Calculated properties

Compound; Symmetry; Functional; Distance to the convex hull [meV per atom]; Atomization energy per atom [eV atom⁻¹]; Density [g/cm³]
C₇H₆ClNS; P2₁/c; r²SCAN+rVV10; 245; 4.88; 1.53